Relaxed structures from a DFT study of these cases:
- a 2-atom Au cluster on bare CoSi2(111), ending in a Si-Co-Si trilayer
- a single Au adatom on bare CoSi2(111), ending in a Si-Co-Si trilayer
- a 3-atom Au cluster on bare CoSi2(111), ending in a Si-Co-Si trilayer
- a 4-atom Au cluster on bare CoSi2(111), ending in a Si-Co-Si trilayer
- a 5-atom Au cluster on bare CoSi2(111), ending in a Si-Co-Si trilayer
- a 6-atom Au cluster on bare CoSi2(111), ending in a Si-Co-Si trilayer

They can include metastable forms and reference structures, such as a clean host or a free molecule. Learned potentials proposed many of the starting structures, and made any amorphous part.

A slab (Au3Co27Si54), relaxed in r2SCAN+rVV10 with the first 27 atoms held:
84
Lattice="11.2586 0 0 -5.6293 9.7502 0 0 0 26.1" pbc="T T F"
Si 0 0 2
Si 3.753 0 2
Si 7.506 0 2
Si -1.876 3.25 2
Si 1.876 3.25 2
Si 5.629 3.25 2
Si -3.753 6.5 2
Si 0 6.5 2
Si 3.753 6.5 2
Co 0 2.167 2.766
Co 3.753 2.167 2.766
Co 7.506 2.167 2.766
Co -1.876 5.417 2.766
Co 1.876 5.417 2.766
Co 5.629 5.417 2.766
Co -3.753 8.667 2.766
Co 0 8.667 2.766
Co 3.753 8.667 2.766
Si 1.876 1.083 3.532
Si 5.629 1.083 3.532
Si 9.382 1.083 3.532
Si 0 4.333 3.532
Si 3.753 4.333 3.532
Si 7.506 4.333 3.532
Si -1.876 7.584 3.532
Si 1.876 7.584 3.532
Si 5.629 7.584 3.532
Si -0.004 2.165 5.04
Si 3.749 2.169 5.043
Si 7.5 2.161 5.046
Si -1.879 5.422 5.043
Si 1.877 5.426 5.041
Si 5.615 5.425 5.041
Si -3.759 8.672 5.041
Si -0.003 8.662 5.042
Si 3.749 8.655 5.039
Co 1.868 1.089 5.846
Co 5.623 1.075 5.839
Co 9.375 1.066 5.83
Co 0.005 4.342 5.833
Co 3.741 4.341 5.847
Co 7.49 4.342 5.828
Co -1.884 7.589 5.847
Co 1.871 7.588 5.851
Co 5.623 7.588 5.852
Si 3.74 0.007 6.634
Si 7.496 0.004 6.642
Si 11.251 0.005 6.64
Si 5.613 3.246 6.616
Si 9.375 3.246 6.571
Si 1.868 3.254 6.642
Si -0.009 6.507 6.632
Si 3.745 6.506 6.645
Si 7.496 6.507 6.621
Si 1.86 1.089 8.136
Si 5.609 1.084 8.125
Si 9.378 1.073 8.114
Si -0.005 4.341 8.118
Si 3.733 4.34 8.137
Si 7.488 4.337 8.098
Si -1.891 7.597 8.138
Si 1.865 7.597 8.147
Si 5.621 7.601 8.147
Co 9.377 3.234 8.83
Co 3.744 0.009 8.934
Co 11.241 0.019 8.948
Co 5.601 3.239 8.905
Co -0.017 6.503 8.93
Co 3.747 6.505 8.944
Co 7.496 6.484 8.919
Co 7.493 0.025 8.955
Co 1.854 3.259 8.951
Si -0.019 2.189 9.621
Si 3.71 2.168 9.579
Si 7.498 2.176 9.593
Si -1.875 5.415 9.591
Si 1.858 5.428 9.583
Si 5.603 5.429 9.62
Si -3.769 8.667 9.58
Si -0.014 8.666 9.586
Si 3.736 8.672 9.593
Au 9.121 3.57 11.291
Au 6.261 3.745 11.307
Au 7.716 3.915 13.483

A slab (Au3Co27Si54), relaxed in r2SCAN+rVV10 with the first 27 atoms held:
84
Lattice="11.2586 0 0 -5.6293 9.7502 0 0 0 26.1" pbc="T T F"
Si 0 0 2
Si 3.753 0 2
Si 7.506 0 2
Si -1.876 3.25 2
Si 1.876 3.25 2
Si 5.629 3.25 2
Si -3.753 6.5 2
Si 0 6.5 2
Si 3.753 6.5 2
Co 0 2.167 2.766
Co 3.753 2.167 2.766
Co 7.506 2.167 2.766
Co -1.876 5.417 2.766
Co 1.876 5.417 2.766
Co 5.629 5.417 2.766
Co -3.753 8.667 2.766
Co 0 8.667 2.766
Co 3.753 8.667 2.766
Si 1.876 1.083 3.532
Si 5.629 1.083 3.532
Si 9.382 1.083 3.532
Si 0 4.333 3.532
Si 3.753 4.333 3.532
Si 7.506 4.333 3.532
Si -1.876 7.584 3.532
Si 1.876 7.584 3.532
Si 5.629 7.584 3.532
Si -0.012 2.16 5.047
Si 3.758 2.173 5.047
Si 7.5 2.156 5.035
Si -1.874 5.417 5.048
Si 5.619 5.419 5.038
Si -3.764 8.67 5.048
Si -0.002 8.682 5.044
Si 3.744 8.676 5.046
Si 1.875 5.415 5.051
Co 1.869 1.087 5.835
Co -0.011 4.324 5.849
Co 7.499 4.327 5.803
Co -1.881 7.59 5.838
Co 1.871 7.596 5.834
Co 5.611 7.584 5.848
Co 5.632 1.092 5.866
Co 9.363 1.086 5.858
Co 3.757 4.34 5.862
Si 3.744 0.014 6.616
Si 11.245 0.008 6.62
Si 9.373 3.248 6.637
Si 1.869 3.251 6.619
Si -0.001 6.5 6.606
Si 3.732 6.508 6.646
Si 7.495 6.507 6.58
Si 7.493 0.001 6.669
Si 5.619 3.252 6.658
Si 7.496 4.341 8.02
Si 1.868 1.087 8.131
Si -0.018 4.322 8.146
Si -1.893 7.598 8.122
Si 1.866 7.603 8.121
Si 5.606 7.586 8.149
Si 5.631 1.117 8.168
Si 9.343 1.097 8.158
Si 3.773 4.335 8.159
Co 3.753 0.006 8.912
Co 11.235 0.015 8.913
Co 1.869 3.251 8.919
Co 0.024 6.503 8.886
Co 7.488 6.473 8.87
Co 5.68 3.29 8.996
Co 9.329 3.276 8.967
Co 3.712 6.526 8.962
Co 1.845 9.724 8.997
Si 1.885 5.396 9.545
Si -3.777 8.683 9.533
Si -0.014 2.172 9.566
Si 3.746 2.178 9.565
Si -1.861 5.452 9.563
Si 3.746 8.687 9.593
Si 7.494 2.054 9.721
Si 5.519 5.49 9.673
Si -0.034 8.674 9.665
Au 7.405 4.311 10.759
Au -0.831 6.924 11.261
Au -2.577 5.588 12.689

A slab (Au3Co27Si54), relaxed in r2SCAN+rVV10 with the first 27 atoms held:
84
Lattice="11.2586 0 0 -5.6293 9.7502 0 0 0 26.1" pbc="T T F"
Si 0 0 2
Si 3.753 0 2
Si 7.506 0 2
Si -1.876 3.25 2
Si 1.876 3.25 2
Si 5.629 3.25 2
Si -3.753 6.5 2
Si 0 6.5 2
Si 3.753 6.5 2
Co 0 2.167 2.766
Co 3.753 2.167 2.766
Co 7.506 2.167 2.766
Co -1.876 5.417 2.766
Co 1.876 5.417 2.766
Co 5.629 5.417 2.766
Co -3.753 8.667 2.766
Co 0 8.667 2.766
Co 3.753 8.667 2.766
Si 1.876 1.083 3.532
Si 5.629 1.083 3.532
Si 9.382 1.083 3.532
Si 0 4.333 3.532
Si 3.753 4.333 3.532
Si 7.506 4.333 3.532
Si -1.876 7.584 3.532
Si 1.876 7.584 3.532
Si 5.629 7.584 3.532
Si -0.003 2.165 5.023
Si 3.756 2.168 5.026
Si 7.508 2.166 5.037
Si -1.883 5.428 5.022
Si 1.879 5.419 5.026
Si 5.637 5.421 5.031
Si -3.747 8.656 5.022
Si -0.004 8.664 5.035
Si 3.753 8.669 5.038
Co 1.877 1.07 5.824
Co -0.012 4.34 5.824
Co 5.624 1.083 5.866
Co 9.389 1.087 5.882
Co 3.759 4.337 5.859
Co 7.512 4.336 5.855
Co -1.877 7.583 5.879
Co 1.874 7.579 5.865
Co 5.635 7.588 5.855
Si 1.875 3.249 6.608
Si 5.637 3.252 6.663
Si 9.374 3.253 6.679
Si 0 6.506 6.672
Si 3.758 6.506 6.663
Si 7.503 6.499 6.688
Si -1.871 9.748 6.673
Si 1.874 9.749 6.654
Si 5.627 9.742 6.679
Si 1.879 1.091 8.043
Si 0.008 4.332 8.043
Si 3.749 4.331 8.143
Si 7.515 4.333 8.143
Si 5.633 7.593 8.144
Si 5.628 1.076 8.158
Si 9.39 1.088 8.175
Si -1.873 7.586 8.174
Si 1.87 7.586 8.158
Co 1.829 3.223 8.89
Co 3.718 0.023 9.002
Co 7.508 0.001 8.952
Co -1.861 3.292 9.014
Co 5.648 3.262 8.968
Co 0.002 6.459 9.001
Co 3.772 6.51 8.968
Co 7.485 6.489 8.998
Co -5.585 9.744 9.014
Si 7.505 2.164 9.596
Si 5.629 5.417 9.612
Si 0.004 8.668 9.588
Si 3.751 8.668 9.596
Si -0.106 2.106 9.687
Si 3.866 2.189 9.679
Si -1.972 5.481 9.686
Si 1.952 5.502 9.678
Si -3.745 8.552 9.687
Au 1.872 0.985 10.8
Au -0.089 4.379 10.803
Au 2.584 3.66 11.334

A slab (Au3Co27Si54), relaxed in r2SCAN+rVV10 with the first 27 atoms held:
84
Lattice="11.2586 0 0 -5.6293 9.7502 0 0 0 26.1" pbc="T T F"
Si 0 0 2
Si 3.753 0 2
Si 7.506 0 2
Si -1.876 3.25 2
Si 1.876 3.25 2
Si 5.629 3.25 2
Si -3.753 6.5 2
Si 0 6.5 2
Si 3.753 6.5 2
Co 0 2.167 2.766
Co 3.753 2.167 2.766
Co 7.506 2.167 2.766
Co -1.876 5.417 2.766
Co 1.876 5.417 2.766
Co 5.629 5.417 2.766
Co -3.753 8.667 2.766
Co 0 8.667 2.766
Co 3.753 8.667 2.766
Si 1.876 1.083 3.532
Si 5.629 1.083 3.532
Si 9.382 1.083 3.532
Si 0 4.333 3.532
Si 3.753 4.333 3.532
Si 7.506 4.333 3.532
Si -1.876 7.584 3.532
Si 1.876 7.584 3.532
Si 5.629 7.584 3.532
Si -0.005 2.177 5.022
Si 3.756 2.166 5.025
Si 7.513 2.17 5.033
Si -1.869 5.405 5.022
Si 1.873 5.414 5.035
Si 5.631 5.42 5.038
Si -3.753 8.666 5.021
Si 0.002 8.668 5.025
Si 3.757 8.665 5.038
Co 1.865 1.09 5.826
Co -1.876 7.569 5.825
Co 5.636 1.086 5.861
Co 9.389 1.085 5.856
Co 0 4.333 5.879
Co 3.752 4.327 5.864
Co 7.511 4.338 5.856
Co 1.872 7.585 5.864
Co 5.639 7.589 5.883
Si 3.751 6.498 6.65
Si -1.877 9.748 6.612
Si 7.514 0.002 6.666
Si 11.251 0.003 6.684
Si 9.379 3.248 6.689
Si 1.878 3.256 6.674
Si 5.635 3.255 6.665
Si 0.007 6.497 6.674
Si 7.505 6.491 6.683
Si 1.887 1.082 8.046
Si -1.872 7.588 8.043
Si 5.626 1.079 8.147
Si 9.393 1.081 8.146
Si 7.51 4.342 8.146
Si 0.004 4.335 8.175
Si 3.747 4.335 8.159
Si 1.876 7.576 8.159
Si 5.641 7.589 8.179
Co 3.758 6.501 8.945
Co -1.923 9.718 8.895
Co 0.019 0.041 9.022
Co 7.526 0.011 8.972
Co 1.881 3.209 9.003
Co 9.361 3.237 8.998
Co 5.649 3.259 8.97
Co -3.707 6.494 9.022
Co -0.032 6.523 9.004
Si 7.506 2.166 9.614
Si 1.882 5.419 9.586
Si 5.627 5.417 9.596
Si 3.754 8.663 9.596
Si -0.095 2.234 9.687
Si 3.828 2.249 9.681
Si -1.865 5.3 9.687
Si -3.859 8.605 9.703
Si 0.113 8.69 9.684
Au 1.786 1.135 10.807
Au -1.875 7.482 10.804
Au 4.45 0.405 11.341

A slab (Au3Co27Si54), relaxed in r2SCAN+rVV10 with the first 27 atoms held:
84
Lattice="11.2586 0 0 -5.6293 9.7502 0 0 0 26.1" pbc="T T F"
Si 0 0 2
Si 3.753 0 2
Si 7.506 0 2
Si -1.876 3.25 2
Si 1.876 3.25 2
Si 5.629 3.25 2
Si -3.753 6.5 2
Si 0 6.5 2
Si 3.753 6.5 2
Co 0 2.167 2.766
Co 3.753 2.167 2.766
Co 7.506 2.167 2.766
Co -1.876 5.417 2.766
Co 1.876 5.417 2.766
Co 5.629 5.417 2.766
Co -3.753 8.667 2.766
Co 0 8.667 2.766
Co 3.753 8.667 2.766
Si 1.876 1.083 3.532
Si 5.629 1.083 3.532
Si 9.382 1.083 3.532
Si 0 4.333 3.532
Si 3.753 4.333 3.532
Si 7.506 4.333 3.532
Si -1.876 7.584 3.532
Si 1.876 7.584 3.532
Si 5.629 7.584 3.532
Si 7.508 2.147 5.029
Si -0.005 2.167 5.035
Si 3.756 2.16 5.037
Si -1.873 5.41 5.031
Si 1.874 5.419 5.037
Si 5.625 5.409 5.041
Si -3.754 8.67 5.038
Si 0.009 8.672 5.029
Si 3.729 8.679 5.032
Co 7.507 4.306 5.835
Co -1.86 7.588 5.835
Co 5.603 7.596 5.827
Co 1.874 1.084 5.856
Co 5.637 1.076 5.857
Co 9.38 1.085 5.868
Co -0.003 4.333 5.858
Co 3.753 4.326 5.854
Co 1.869 7.589 5.861
Si 7.501 6.496 6.56
Si -0.003 0.005 6.66
Si 3.756 0.002 6.66
Si -1.872 3.249 6.68
Si 5.629 3.243 6.664
Si 1.872 3.251 6.668
Si 0.001 6.497 6.675
Si 3.738 6.494 6.659
Si 1.882 9.749 6.695
Si 3.743 4.327 8.148
Si 7.516 4.304 8.126
Si -1.865 7.58 8.124
Si 5.615 7.587 8.1
Si 1.876 1.086 8.154
Si 5.637 1.079 8.156
Si 9.389 1.096 8.17
Si -0.005 4.329 8.153
Si 1.865 7.579 8.159
Co 7.488 6.484 8.795
Co 1.877 3.246 8.965
Co 5.63 3.249 8.968
Co -1.881 3.275 8.992
Co -0.021 6.494 8.982
Co 3.736 6.494 8.96
Co -1.871 9.742 8.955
Co 1.889 9.742 8.999
Co 5.634 9.723 8.966
Si -0.004 2.159 9.635
Si 3.752 2.154 9.625
Si 7.508 2.163 9.646
Si 1.843 5.404 9.614
Si 5.631 5.394 9.597
Si -3.723 8.652 9.607
Si -0.003 8.664 9.637
Si -1.909 5.453 9.723
Si 3.744 8.673 9.689
Au -3.64 6.578 11.284
Au 4.702 7.024 11.29
Au 6.215 7.199 13.415

A slab (Au3Co27Si54), relaxed in r2SCAN+rVV10 with the first 27 atoms held:
84
Lattice="11.2586 0 0 -5.6293 9.7502 0 0 0 26.1" pbc="T T F"
Si 0 0 2
Si 3.753 0 2
Si 7.506 0 2
Si -1.876 3.25 2
Si 1.876 3.25 2
Si 5.629 3.25 2
Si -3.753 6.5 2
Si 0 6.5 2
Si 3.753 6.5 2
Co 0 2.167 2.766
Co 3.753 2.167 2.766
Co 7.506 2.167 2.766
Co -1.876 5.417 2.766
Co 1.876 5.417 2.766
Co 5.629 5.417 2.766
Co -3.753 8.667 2.766
Co 0 8.667 2.766
Co 3.753 8.667 2.766
Si 1.876 1.083 3.532
Si 5.629 1.083 3.532
Si 9.382 1.083 3.532
Si 0 4.333 3.532
Si 3.753 4.333 3.532
Si 7.506 4.333 3.532
Si -1.876 7.584 3.532
Si 1.876 7.584 3.532
Si 5.629 7.584 3.532
Si 0.003 2.161 5.032
Si 3.75 2.169 5.038
Si 7.5 2.159 5.042
Si -1.878 5.421 5.038
Si 1.885 5.422 5.029
Si 5.604 5.43 5.032
Si 3.754 8.647 5.03
Si -3.758 8.668 5.036
Si 0.003 8.66 5.038
Co 9.383 1.057 5.835
Co 0.016 4.339 5.835
Co 7.479 4.346 5.827
Co 1.873 1.083 5.858
Co 5.629 1.077 5.854
Co 3.744 4.339 5.861
Co -1.879 7.585 5.857
Co 1.883 7.577 5.857
Co 5.626 7.585 5.867
Si 9.377 3.247 6.558
Si 3.748 0.001 6.668
Si 1.877 3.247 6.674
Si 5.613 3.244 6.658
Si -3.756 6.506 6.658
Si 0.002 6.502 6.661
Si 3.757 6.499 6.695
Si -5.625 9.749 6.677
Si 1.875 9.743 6.663
Si 5.619 1.078 8.149
Si 9.393 1.055 8.127
Si 0.011 4.331 8.125
Si 7.49 4.338 8.101
Si 1.871 1.079 8.153
Si 3.74 4.329 8.16
Si -1.877 7.587 8.154
Si 1.883 7.58 8.157
Si 5.635 7.596 8.169
Co 9.363 3.236 8.793
Co -0.005 0.024 8.989
Co 7.506 0 8.968
Co 1.854 3.244 8.983
Co 5.611 3.245 8.961
Co 0.004 6.493 8.956
Co 3.764 6.491 9
Co 7.509 6.474 8.964
Co -1.876 9.747 8.966
Si 7.509 2.146 9.598
Si 3.718 2.154 9.614
Si -1.848 5.403 9.607
Si 1.871 5.413 9.638
Si -3.758 8.66 9.633
Si -0.001 8.654 9.625
Si 3.755 8.664 9.645
Si -0.035 2.202 9.722
Si 5.621 5.424 9.69
Au -1.764 3.311 11.282
Au 6.579 3.772 11.291
Au 8.092 3.928 13.416

A slab (Au3Co27Si54), relaxed in RPBE with the first 27 atoms held:
84
Lattice="11.2586 0 0 -5.6293 9.7502 0 0 0 26.1" pbc="T T F"
Si 0 0 2
Si 3.753 0 2
Si 7.506 0 2
Si -1.876 3.25 2
Si 1.876 3.25 2
Si 5.629 3.25 2
Si -3.753 6.5 2
Si 0 6.5 2
Si 3.753 6.5 2
Co 0 2.167 2.766
Co 3.753 2.167 2.766
Co 7.506 2.167 2.766
Co -1.876 5.417 2.766
Co 1.876 5.417 2.766
Co 5.629 5.417 2.766
Co -3.753 8.667 2.766
Co 0 8.667 2.766
Co 3.753 8.667 2.766
Si 1.876 1.083 3.532
Si 5.629 1.083 3.532
Si 9.382 1.083 3.532
Si 0 4.333 3.532
Si 3.753 4.333 3.532
Si 7.506 4.333 3.532
Si -1.876 7.584 3.532
Si 1.876 7.584 3.532
Si 5.629 7.584 3.532
Si -0.008 2.177 5.053
Si 3.756 2.169 5.06
Si 7.511 2.17 5.061
Si -1.871 5.405 5.053
Si 1.872 5.415 5.063
Si 5.627 5.421 5.066
Si -3.758 8.664 5.057
Si 0.004 8.668 5.06
Si 3.755 8.664 5.066
Co 1.864 1.089 5.898
Co 5.636 1.087 5.937
Co 9.388 1.084 5.925
Co 3.75 4.331 5.936
Co 7.509 4.338 5.925
Co -1.877 7.569 5.897
Co 1.873 7.582 5.936
Co -0.002 4.332 5.954
Co 5.635 7.587 5.959
Si 3.753 -0.001 6.716
Si 11.251 0.002 6.786
Si 9.376 3.247 6.793
Si 1.878 3.256 6.777
Si 5.632 3.257 6.774
Si 0.006 6.499 6.777
Si 3.751 6.499 6.77
Si 7.503 6.493 6.785
Si 1.884 9.749 6.774
Si 1.883 1.081 8.165
Si -1.875 7.589 8.164
Si 5.621 1.078 8.265
Si 9.39 1.077 8.254
Si 0.003 4.335 8.288
Si 3.744 4.336 8.268
Si 7.503 4.344 8.254
Si 1.874 7.575 8.269
Si 5.639 7.59 8.295
Co 7.526 0.008 9.127
Co 9.35 3.232 9.148
Co 5.646 3.264 9.126
Co 3.754 6.501 9.118
Co -1.927 9.719 9.057
Co 0.018 0.046 9.181
Co 1.878 3.204 9.162
Co -3.704 6.494 9.181
Co -0.04 6.526 9.163
Si 7.495 2.161 9.809
Si 1.878 5.418 9.775
Si 5.624 5.421 9.793
Si 3.754 8.66 9.793
Si -0.101 2.239 9.867
Si 3.827 2.248 9.868
Si -1.865 5.294 9.868
Si -3.86 8.606 9.891
Si 0.11 8.692 9.871
Au 1.762 1.147 11.085
Au -1.878 7.456 11.083
Au 4.498 0.434 11.594

A slab (Au3Co27Si54), relaxed in RPBE with the first 27 atoms held:
84
Lattice="11.2586 0 0 -5.6293 9.7502 0 0 0 26.1" pbc="T T F"
Si 0 0 2
Si 3.753 0 2
Si 7.506 0 2
Si -1.876 3.25 2
Si 1.876 3.25 2
Si 5.629 3.25 2
Si -3.753 6.5 2
Si 0 6.5 2
Si 3.753 6.5 2
Co 0 2.167 2.766
Co 3.753 2.167 2.766
Co 7.506 2.167 2.766
Co -1.876 5.417 2.766
Co 1.876 5.417 2.766
Co 5.629 5.417 2.766
Co -3.753 8.667 2.766
Co 0 8.667 2.766
Co 3.753 8.667 2.766
Si 1.876 1.083 3.532
Si 5.629 1.083 3.532
Si 9.382 1.083 3.532
Si 0 4.333 3.532
Si 3.753 4.333 3.532
Si 7.506 4.333 3.532
Si -1.876 7.584 3.532
Si 1.876 7.584 3.532
Si 5.629 7.584 3.532
Si -0.001 2.167 5.066
Si 3.759 2.163 5.067
Si 7.508 2.153 5.057
Si -1.876 5.415 5.063
Si 1.877 5.419 5.067
Si 5.628 5.414 5.068
Si -3.757 8.666 5.068
Si 0.007 8.67 5.06
Si 3.736 8.676 5.061
Co 1.878 1.083 5.924
Co 5.639 1.078 5.932
Co 9.382 1.086 5.937
Co -0.001 4.335 5.926
Co 3.755 4.331 5.929
Co 7.507 4.314 5.908
Co -1.865 7.589 5.912
Co 1.872 7.586 5.937
Co 5.605 7.592 5.911
Si 7.5 6.497 6.713
Si 0 0.004 6.782
Si 3.757 0.003 6.785
Si 1.874 3.25 6.785
Si 5.629 3.245 6.786
Si -1.872 3.252 6.791
Si -0.001 6.497 6.793
Si 3.74 6.495 6.791
Si 1.886 9.749 6.811
Si 7.515 4.313 8.239
Si -1.872 7.583 8.248
Si 5.613 7.587 8.234
Si 1.878 1.086 8.266
Si 5.642 1.079 8.277
Si 9.391 1.103 8.284
Si -0.001 4.329 8.266
Si 3.745 4.329 8.268
Si 1.864 7.578 8.282
Co 7.491 6.488 9.007
Co 1.879 3.244 9.134
Co 5.632 3.251 9.141
Co -1.87 9.746 9.131
Co 5.632 9.732 9.135
Co -1.881 3.284 9.155
Co -0.026 6.495 9.152
Co 3.732 6.497 9.154
Co 1.898 9.737 9.168
Si -0.006 2.163 9.844
Si 3.754 2.155 9.844
Si 1.833 5.397 9.828
Si 5.631 5.393 9.815
Si -3.729 8.668 9.829
Si -0.001 8.668 9.846
Si 7.512 2.163 9.851
Si -1.898 5.446 9.941
Si 3.762 8.684 9.914
Au -3.664 6.538 11.559
Au 4.606 6.965 11.589
Au 6.146 7.011 13.78

A slab (Au4Co27Si54), relaxed in r2SCAN+rVV10 with the first 27 atoms held:
85
Lattice="11.2586 0 0 -5.6293 9.7502 0 0 0 26.1" pbc="T T F"
Si 0 0 2
Si 3.753 0 2
Si 7.506 0 2
Si -1.876 3.25 2
Si 1.876 3.25 2
Si 5.629 3.25 2
Si -3.753 6.5 2
Si 0 6.5 2
Si 3.753 6.5 2
Co 0 2.167 2.766
Co 3.753 2.167 2.766
Co 7.506 2.167 2.766
Co -1.876 5.417 2.766
Co 1.876 5.417 2.766
Co 5.629 5.417 2.766
Co -3.753 8.667 2.766
Co 0 8.667 2.766
Co 3.753 8.667 2.766
Si 1.876 1.083 3.532
Si 5.629 1.083 3.532
Si 9.382 1.083 3.532
Si 0 4.333 3.532
Si 3.753 4.333 3.532
Si 7.506 4.333 3.532
Si -1.876 7.584 3.532
Si 1.876 7.584 3.532
Si 5.629 7.584 3.532
Si 3.75 2.146 5.046
Si -0.006 2.169 5.049
Si 7.503 2.161 5.04
Si -1.877 5.424 5.046
Si 1.853 5.432 5.046
Si 5.619 5.417 5.048
Si -3.752 8.672 5.047
Si -0.005 8.666 5.042
Si 3.743 8.677 5.041
Co 5.631 1.07 5.848
Co 3.722 4.323 5.81
Co 7.505 4.335 5.832
Co -1.877 7.592 5.844
Co 5.623 7.594 5.833
Co 1.869 1.081 5.854
Co 9.371 1.086 5.856
Co -0.013 4.342 5.854
Co 1.863 7.603 5.852
Si 3.746 0.007 6.644
Si 11.243 0.008 6.636
Si 1.85 3.247 6.633
Si 5.613 3.25 6.566
Si 9.371 3.251 6.635
Si -0.007 6.509 6.643
Si 3.738 6.501 6.571
Si 7.499 6.508 6.603
Si 7.502 0.01 6.665
Si 1.849 1.083 8.148
Si 5.645 1.075 8.145
Si -0.028 4.335 8.149
Si 3.718 4.328 8.067
Si 7.507 4.33 8.115
Si -1.877 7.599 8.14
Si 1.869 7.624 8.149
Si 5.613 7.609 8.117
Si 9.364 1.088 8.154
Co 5.577 3.259 8.827
Co 3.728 6.466 8.836
Co 9.351 3.256 8.948
Co -3.76 6.514 8.897
Co 5.603 9.745 8.95
Co 3.746 0.015 8.954
Co 7.512 0.021 8.999
Co 1.844 3.25 8.955
Co -0.005 6.515 8.95
Si 5.662 5.45 9.521
Si 3.718 2.145 9.573
Si -0.052 2.157 9.567
Si -1.899 5.435 9.568
Si 1.821 5.43 9.577
Si -3.766 8.671 9.57
Si -0.016 8.679 9.603
Si 7.466 2.213 9.682
Si 3.749 8.642 9.688
Au 2.894 3.868 11.24
Au 5.883 3.502 11.292
Au 4.022 6.693 11.303
Au 4.452 4.797 13.188

A slab (Au4Co27Si54), relaxed in r2SCAN+rVV10 with the first 27 atoms held:
85
Lattice="11.2586 0 0 -5.6293 9.7502 0 0 0 26.1" pbc="T T F"
Si 0 0 2
Si 3.753 0 2
Si 7.506 0 2
Si -1.876 3.25 2
Si 1.876 3.25 2
Si 5.629 3.25 2
Si -3.753 6.5 2
Si 0 6.5 2
Si 3.753 6.5 2
Co 0 2.167 2.766
Co 3.753 2.167 2.766
Co 7.506 2.167 2.766
Co -1.876 5.417 2.766
Co 1.876 5.417 2.766
Co 5.629 5.417 2.766
Co -3.753 8.667 2.766
Co 0 8.667 2.766
Co 3.753 8.667 2.766
Si 1.876 1.083 3.532
Si 5.629 1.083 3.532
Si 9.382 1.083 3.532
Si 0 4.333 3.532
Si 3.753 4.333 3.532
Si 7.506 4.333 3.532
Si -1.876 7.584 3.532
Si 1.876 7.584 3.532
Si 5.629 7.584 3.532
Si -0.009 2.166 5.035
Si 3.758 2.178 5.03
Si 7.512 2.181 5.021
Si -1.89 5.411 5.032
Si 1.882 5.419 5.036
Si 5.634 5.401 5.019
Si -3.746 8.658 5.031
Si 0.002 8.661 5.03
Si 3.746 8.669 5.027
Co 5.642 1.094 5.812
Co -0.009 4.334 5.838
Co 5.63 7.565 5.813
Co 1.881 1.085 5.859
Co 9.369 1.089 5.871
Co 3.764 4.337 5.877
Co 7.497 4.332 5.883
Co -1.875 7.574 5.873
Co 1.877 7.588 5.879
Si 1.868 3.263 6.636
Si -1.865 9.747 6.626
Si 5.623 9.743 6.595
Si 7.507 0.001 6.68
Si -1.876 3.256 6.678
Si 5.628 3.256 6.693
Si -3.747 6.495 6.672
Si 0.003 6.491 6.667
Si 3.746 6.5 6.664
Si 5.641 1.094 8.025
Si 5.625 7.569 8.023
Si 1.878 1.088 8.143
Si -0.011 4.342 8.127
Si 9.368 1.087 8.167
Si 7.491 4.334 8.18
Si 3.766 4.353 8.171
Si -1.868 7.572 8.166
Si 1.88 7.586 8.17
Co 3.822 0.022 8.913
Co 1.859 3.262 8.928
Co 5.625 9.697 8.861
Co 7.458 0.038 9.02
Co 5.618 3.193 9.046
Co -1.872 3.259 8.988
Co -0.002 6.473 8.981
Co 3.789 6.522 8.994
Co 7.474 6.518 9.007
Si -0.006 2.217 9.624
Si -1.878 5.411 9.614
Si 1.88 5.414 9.583
Si -3.68 8.685 9.589
Si 3.66 8.703 9.624
Si 3.669 2.245 9.655
Si 7.582 2.218 9.698
Si 5.629 5.324 9.677
Si 0.036 8.556 9.651
Au 5.663 1.038 10.779
Au 5.597 7.567 10.77
Au 2.956 0.514 11.351
Au 0.219 0.553 11.401

A slab (Au4Co27Si54), relaxed in r2SCAN+rVV10 with the first 27 atoms held:
85
Lattice="11.2586 0 0 -5.6293 9.7502 0 0 0 26.1" pbc="T T F"
Si 0 0 2
Si 3.753 0 2
Si 7.506 0 2
Si -1.876 3.25 2
Si 1.876 3.25 2
Si 5.629 3.25 2
Si -3.753 6.5 2
Si 0 6.5 2
Si 3.753 6.5 2
Co 0 2.167 2.766
Co 3.753 2.167 2.766
Co 7.506 2.167 2.766
Co -1.876 5.417 2.766
Co 1.876 5.417 2.766
Co 5.629 5.417 2.766
Co -3.753 8.667 2.766
Co 0 8.667 2.766
Co 3.753 8.667 2.766
Si 1.876 1.083 3.532
Si 5.629 1.083 3.532
Si 9.382 1.083 3.532
Si 0 4.333 3.532
Si 3.753 4.333 3.532
Si 7.506 4.333 3.532
Si -1.876 7.584 3.532
Si 1.876 7.584 3.532
Si 5.629 7.584 3.532
Si 0.002 2.173 5.025
Si 3.768 2.16 5.029
Si 7.496 2.159 5.012
Si -1.869 5.406 5.028
Si 1.874 5.417 5.035
Si 5.631 5.397 5.038
Si -3.742 8.677 5.041
Si 0.011 8.679 5.025
Si 3.731 8.675 5.034
Co 9.366 1.097 5.818
Co 3.755 4.321 5.848
Co -1.855 7.589 5.839
Co 5.615 7.587 5.846
Co 1.885 1.095 5.86
Co 5.643 1.083 5.87
Co 0 4.33 5.881
Co 7.511 4.304 5.856
Co 1.864 7.59 5.875
Si -3.742 6.492 6.542
Si -0.002 0.016 6.603
Si 3.76 0.002 6.649
Si 3.736 6.486 6.632
Si 5.631 3.247 6.685
Si -1.869 3.259 6.681
Si 1.879 3.257 6.684
Si 0.001 6.492 6.675
Si 1.876 9.747 6.688
Si 9.377 1.107 8.029
Si 1.877 1.102 8.148
Si 3.756 4.309 8.13
Si 7.541 4.291 8.147
Si -1.849 7.577 8.118
Si 5.606 7.603 8.128
Si 5.655 1.079 8.165
Si -0.012 4.325 8.175
Si 1.86 7.585 8.168
Co 7.489 6.492 8.772
Co 11.213 0.034 8.888
Co 3.73 6.465 8.924
Co -1.866 9.748 8.946
Co 7.556 0.016 9.029
Co 5.63 3.248 9.004
Co 9.385 3.215 9.03
Co 1.909 3.254 9.005
Co -0.017 6.499 8.996
Si -3.709 8.674 9.53
Si 3.768 2.155 9.624
Si 1.844 5.399 9.596
Si 5.646 5.377 9.556
Si 3.738 8.577 9.647
Si 0.002 8.672 9.606
Si 0.091 2.239 9.687
Si 7.434 2.212 9.729
Si -1.914 5.438 9.653
Au 9.419 1.085 10.768
Au -3.664 6.781 11.279
Au 4.669 6.805 11.318
Au -5.195 9.218 11.422
